reduced-density amorphous InGaZnO4 (ρ = 5.24 g cm⁻³), O atom (bonded to 2 In and 1 Zn; 3.15 Å from the defect) at an O vacancy (charge 0; the missing O was bonded to 1 In and 2 Zn; nearest metals Zn at 1.6 Å, In at 1.8 Å, Zn at 2.1 Å, Zn at 3.8 Å and In at 4.0 Å)
functional: r2SCAN
remark: not checked against measurements; a learned potential made the glass; with the core hole its sign may differ
initial-state O 1s core-level shift (CLS) from the mean O binding energy in the defect-free film: -0.48 eV
O 1s binding energy shift in the initial-state approximation, relative to the same atom without the defect: -0.07 eV